Simulation summary

Calculations on an O atom (neighbours In at 2.11 Å (which has 4 O), In at 2.19 Å (6 O), In at 2.27 Å (6 O), In at 2.45 Å (5 O); 2.59 Å from the defect) at an O vacancy (charge +2; the missing O was bonded to 3 In; nearest metals In at 2.3 Å, In at 2.5 Å, In at 2.6 Å, In at 2.6 Å and Ga at 3.5 Å) in amorphous InGaO_x (In/Ga = 3/1) with LAK on r2SCAN geometries (remark: such values missed their lab check; a learned potential made the glass) yield a ¹⁷O quadrupole coupling constant (C_Q) of -3.99 MHz and an EFG asymmetry parameter η of 0.45.

With r2SCAN+rVV10, we obtain for SiH3 adsorbed on bare NiSi(010), in the setting Pnma, whose b is the shortest axis (coverage 0.89 per nm², intact) (remark: the thin slab distorts; the surface is metastable, as it has a lower form; at best metastable, as a reacted form is lower in r2SCAN+rVV10) a net QTAIM charge of the adsorbate of -0.12 e, an adsorbate-induced work-function shift, Δφ of -0.23 eV and a modulus of the adsorbate's Hirshfeld-projected spin magnetic moment of 0.00 μB.

With r2SCAN+rVV10//rev-vdW-DF2, we obtain for the reaction cyclo[C(CC)CHCHC(CH2)CHCH]* → cyclo[C(CC)CHCHC(CH)CHCH]* + H* on Ru(0001) (remark: not checked against measurements) a ΔE_rxn (species adsorbed separately) of -0.05 eV.

With transition-state theory on optB88-vdW//r2SCAN+rVV10, we obtain for the reaction O-H* + HfCl4 → O-HfCl3* + HCl at a full inhibitor layer of butanethiol (bound by BuSH + OH* → C4H9S* + H2O; 5.6 per nm²), less one molecule per cell, on Cu₂O(100) with 5.6 bridging OH per 100 Å² (model for the native oxide on copper) (10 Pa gas pressure, 1.43 nm² cell) (remark: not checked against measurements; with estimated vibrations) a log10 of the net turnover frequency in s⁻¹ at 150 °C, neglecting competing reactions of -8.3, a log10 of the net turnover frequency in s⁻¹ at 250 °C, neglecting competing reactions of -6.8 and a log10 of the net turnover frequency in s⁻¹ at 350 °C, neglecting competing reactions of -5.8.

With ωB97M-V//PBE0-D3(BJ), we obtain for the gas-phase reaction Ir(EtCp)(cod) + H2 → IrH(cod) + EtCpH (cod: 1,5-cyclooctadiene) (remark: not checked against measurements) a reaction enthalpy change, ΔH_rxn (298 K) of 247.5 kJ/mol, a free energy change ΔG for the reaction at 298 K, 1 bar of 222 kJ/mol, a free energy change ΔG for the reaction at 500 K, 1 bar of 203 kJ/mol and a free energy change ΔG for the reaction at 700 K, 1 bar of 186 kJ/mol.

With PBEsol on HSE06 geometries, we obtain for C on N's site next to a vacancy of N in beta-Si3N4 (space group P63/m) (charge -1, spin 1/2, on the N site with 3 Si at a mean 1.73 Å and the N site with 3 Si at a mean 1.74 Å, about Cs symmetry, nucleus: Si with 3 N at 1.75 to 1.77 Å, with the most spin) (remark: the isotropic part lacks core polarization) a ²⁹Si a_iso of -797 MHz and an anisotropic part b of the silicon-29 hyperfine interaction (where A∥ = a + 2b) of -41.4 MHz.

With rev-vdW-DF2, we obtain for MoF6 adsorbed on bare Ir(111) (coverage 0.98 per nm², intact) (remark: the same calculation in r2SCAN+rVV10 missed its lab check; partly dissociated, with a bond stretched by over 18%) an adsorption energy (negative if bound) of -0.37 eV.

With r2SCAN+rVV10//rev-vdW-DF2, we obtain for the reaction Mo((CH3)3CN)2(N(CH3)2)2* → Mo((CH3)3CN)(N(CH3)2)2* + (CH3)3CN* on Mo(110) precovered with 3.4 C2H5 per nm² (1.75 nm² cell) (remark: the same calculation in rev-vdW-DF2 missed its lab check on clean surfaces' barriers; the layer rearranges into a higher form than its reference, and a lower one may exist) a transition-state energy relative to the adsorbed reactant of 0.67 eV.

Calculations on pentakis(dimethylamido)tantalum adsorbed on a full inhibitor layer of bis(dimethylamino)dimethylsilane (bound by SiMe2(NMe2)2 + H* → SiC4H12N* + C2H7N; 0.7 per nm²) on methylated amorphous SiO₂ as a model for SiOCH, with 2.8 Si–CH₃ nm⁻² and 1.4 OH nm⁻² (10 Pa gas pressure, 1.45 nm² cell) with transition-state theory on HSE06-D3(BJ)//r2SCAN+rVV10 (remark: not checked against measurements; one patch of a glass that a learned potential made; the slab may have a lower form; with estimated vibrations) yield a log10 of the equilibrium fractional coverage of the molecular (non-dissociated) precursor state at 250 °C, ignoring its reactions of -8.6.

Calculations on a bilayer of GaSe-type In2SSe (Se-In-In-S from the bottom) on InSe in AbbA BaaB stacking (sites labeled bottom to top, uppercase for anions and lowercase for cations, strained to the same lattice parameter) with rev-vdW-DF2 (remark: not checked against measurements; sensitive to the choice of valence shells) yield an interlayer spacing d (between the facing atomic planes) of 3.083 Å.

Calculations on gaseous Se(iPr)2 (name: diisopropylselenium) with CCSD(T)//ωB97X-D3(BJ) yield a vertical ionisation energy (VIE) of 8.02 eV.

Calculations on an As dopant on an O site in bromellite (BeO) (q = -1) with PBEsol (partly with r2SCAN force constants) + T-matrix (remark: not checked against measurements; the defect's scattering is probably a little low; a weak resonance can come from the cell's size; the change in the bonds probably reaches beyond the atoms calculated) yield a ν_res for phonon scattering of 5.0 THz.